Within r2SCAN+rVV10, the reaction O-BF2* + H2O → O-BF(OH)* + HF (co-reactant's ligand exchange; following O-H* + BF3 → O-BF2* + HF; the grafted B is bonded to one O of the surface) on α-cristobalite SiO₂(101) slab with 4.9 single Si–OH groups per square nanometer of surface (calculated in a cell of 1.63 square nanometers) is found to have a saddle-point distance R(B···O) of the bond formed in the reaction of 1.45 Å, a saddle-point distance R(H···O) of the bond formed in the reaction of 1.00 Å, a saddle-point distance R(H···F) of the bond formed in the reaction of 1.20 Å, an interatomic O-H distance at the TS for the shorter of two bonds that break of 1.15 Å, a transition-state O-H bond length, longer of the two bonds broken of 1.71 Å and a TS bond length of the scissile B-F bond of 1.70 Å.